First-principles data

beta-Ga2O3 (C2/m), Ca on Ga's site next to Zn on Ga's site, charge -1, spin 1/2, on the Ga site with 4 O at a mean 1.84 Å and the Ga site with 6 O at a mean 2.00 Å, about C1 symmetry, nucleus: Ga with 4 O at 1.81 to 1.86 Å, 1.86 Å from the atom with the most spin by DD-PBE0 on HSE06 geometries (remark: the isotropic part lacks core polarization) → isotropic ⁶⁹Ga hyperfine coupling a -77.7 MHz, axial ⁶⁹Ga hyperfine coupling b (A∥ = a + 2b) -1.07 MHz
wurtzite gallium(III) nitride, B–Mn complex (B(Ga)–Mn(Ga)), charge +1, spin 3/2, about C1 symmetry, nucleus: Ga with 4 N at 1.93 to 2.00 Å, 3.11 Å from the atom with the most spin by PBEsol on HSE06 geometries (remark: the isotropic part lacks core polarization) → isotropic ⁶⁹Ga hyperfine coupling a 20.8 MHz, axial ⁶⁹Ga hyperfine coupling b (A∥ = a + 2b) 1.84 MHz